Calculated properties

crystal	symmetry	system	functional	result
tetragonal GeO₄Zr	No. 88	-	r2SCAN+rVV10	depth of the self-trapped hole's level 1.45 eV; hole self-trapping energy 0.46 eV
CuSn2As3	Cc	(010) surface	r2SCAN	surface energy 0.64 J/m²